DFT results

C15 LaRu2 in Fd-3m
functional: DFT (PBEsol)
density of states within about 0.2 eV of the Fermi level: 1.495 states/eV per atom

Fe5Ni in P4/mmm, +3% uniaxial strain along [001]
functional: SCAN+rVV10
remark: not the ground state
density of states within about 0.2 eV of the Fermi level: 0.650 states/eV per atom
spin polarisation near the Fermi level: -57.30 %
largest spin moment on one atom: 2.818 μB

hexagonal osmium monoboride
functional: DFT (PBEsol)
density of states within about 0.2 eV of the Fermi level: 0.266 states/eV per atom
mean Fermi velocity: 7.400 10⁵ m/s
shear modulus (Hill average): 226.0 GPa
Young's modulus (Hill average): 566.8 GPa
elastic constant C11: 659.4 GPa
elastic constant C12: 225.8 GPa

ZrAuPdAl in F-43m
functional: MS1
density of states within about 0.2 eV of the Fermi level: 0.438 states/eV per atom
mean Fermi velocity: 6.044 10⁵ m/s

SrFeCoSi2 (strontium iron cobalt silicide) in I-4m2
functional: DFT-LDA
density of states within about 0.2 eV of the Fermi level: 0.586 states/eV per atom

intermetallic NbRu3 in Pmm2, on the lattice of MoRu3
functional: HISS
density of states within about 0.2 eV of the Fermi level: 0.814 states/eV per atom
mean Fermi velocity: 4.627 10⁵ m/s

intermetallic Ag4Zn2Al in Cmmm
functional: DFT (PBEsol)
remark: doubtful
density of states within about 0.2 eV of the Fermi level: 0.329 states/eV per atom

NiZnTe in P4/nmm
functional: HISS
density of states within about 0.2 eV of the Fermi level: 0.081 states/eV per atom

WRu2Ni in P4/mmm, +2% uniaxial strain along [001], other dimensions held
functional: WC
density of states within about 0.2 eV of the Fermi level: 0.640 states/eV per atom
mean Fermi velocity: 4.296 10⁵ m/s

In2Al3P3Sb2 in R3m, on the lattice of Ga2Al3P3Sb2
functional: DFT (PBEsol)
density of states within about 0.2 eV of the Fermi level: 0.094 states/eV per atom

VHf2WC4 (vanadium hafnium tungsten carbide) in Pmmm
functional: r2SCAN meta-GGA
density of states within about 0.2 eV of the Fermi level: 0.410 states/eV per atom

CoPdCu2N in P4/mmm, -4.5% biaxial strain in the (001) plane, other dimensions held
functional: DFT (PBEsol)
remark: doubtful
density of states within about 0.2 eV of the Fermi level: 0.652 states/eV per atom
energy relative to the unstrained cell: 71.10 meV/atom